Simulation summary

When the monoclinic AuAgBiSe$_{3}$(0 1 0) surface [#11] (slab thickness = 6.1 Å) is calculated with vdW-DF, the work function Φ is 4.74 eV. We ran MVS on the (100) surface of Sr2InAs2 [Cmc21] (6.5 Å film) and found that its work function Φ is 3.21 eV. We ran HISS on the (001) surface of Ti2Nb [I4/mmm] (13.1 Å film) and found that its work function Φ is 3.34 eV. We ran r2SCAN+rVV10 on a neutral Mo monovacancy (VMo) (next to 5 S and 1 Te) in a sheet of Mo$_{4}$S$_{5}$Se$_{2}$Te (cell size N$_{atoms}$ = 36) (remark: doubtful) and found that its work function Φ is 5.13 eV. We ran DFT (r2SCAN) on the orthorhombic Cr$_{4}$Ni(0 0 1) surface [#69] (slab thickness = 9.9 Å) and found that its work function Φ is 4.96 eV. We ran DFT-PBEsol on the tetragonal ScW(0 0 1) surface [#129] (slab thickness = 7.5 Å) and found that its work function Φ is 2.99 eV. We ran HISS on the (10-10) surface of Mg3Y3CuZn2 [P-62m] (19.2 Å film) and found that its work function Φ is 3.07 eV. We ran MS-PBEl on neutral Se on the Mo site (SeMo) (site 3 of 4) in a sheet of TiMo$_{4}$S$_{8}$Se$_{2}$ (cell size N$_{atoms}$ = 30) (remark: doubtful) and found that its work function Φ is 5.47 eV. When the (10-10) surface of Cs3Rb2AuBi2 [R-3m] (9.1 Å film) is calculated with DFT (r2SCAN), the work function Φ is 2.00 eV. We ran hybrid DFT (HSE06) on a (110) film of WMoGe4 (about 9 Å thick, with Ti for the outermost Mo) and found that its work function Φ is 3.98 eV. When a thin film exposing the (110) face of Zr$_{2}$MoCu (ca. 7 Å thick) is calculated with DFT (r2SCAN), the work function Φ is 4.21 eV. When a thin film exposing the (100) face of MgAg$_{2}$Cu (~10 Å thick ({110} of the parent tetragonal lattice), outermost Ag replaced by Cd) is calculated with hybrid DFT (HSE06), the work function Φ is 3.94 eV. When the rhombohedral V$_{2}$AlC(11-20) surface [#160] (slab thickness = 5.8 Å) is calculated with DFT (r2SCAN), the work function Φ is 4.16 eV. When the orthorhombic NbSn(0 0 1) surface [#63] (slab thickness = 11.1 Å) is calculated with DFT-PBEsol, the work function Φ is 3.82 eV. When the hexagonal CsSnBi(10-10) surface [#186] (slab thickness = 7.9 Å) is calculated with vdW-DF-C09, the work function Φ is 3.11 eV. We ran DFT (LDA) on the tetragonal SnTe$_{3}$(1 1 0) surface [#123] (slab thickness = 18.9 Å) (remark: doubtful) and found that its work function Φ is 4.66 eV. We ran DFT (r2SCAN) on the tetragonal ScTiAg$_{4}$(1 0 1) surface [#123] (slab thickness = 12.8 Å) and found that its work function Φ is 4.25 eV. We ran hybrid DFT (HSE06) on the (010) surface of SrCaGa2 [Amm2] (8.2 Å film) and found that its work function Φ is 2.74 eV. We ran r2SCAN+D3(BJ) on the tetragonal TiV(0 0 1) surface [#129] (slab thickness = 12.9 Å) and found that its work function Φ is 3.42 eV. We ran hybrid DFT (HSE06) on the (11-20) surface of BaCaIrGa [R3m] (8.6 Å film) and found that its work function Φ is 2.70 eV. When a (110) film of Ir2CoGe4 (about 10 Å thick (on the ordered crystal's own axes), with Al for the outermost Ge) is calculated with SG4, the work function Φ is 4.40 eV. When the rhombohedral Pt$_{2}$NiSi$_{4}$(11-20) surface [#166] (slab thickness = 9.4 Å) is calculated with hybrid DFT (HSE06), the work function Φ is 4.95 eV. We ran HSE03 on the rhombohedral LaScP$_{2}$(11-20) surface [#166] (slab thickness = 11.9 Å) and found that its work function Φ is 3.71 eV. When the cubic Po(1 1 1) surface [#221] (slab thickness = 11.4 Å) is calculated with hybrid DFT (HSE06) (remark: doubtful), the work function Φ is 5.34 eV.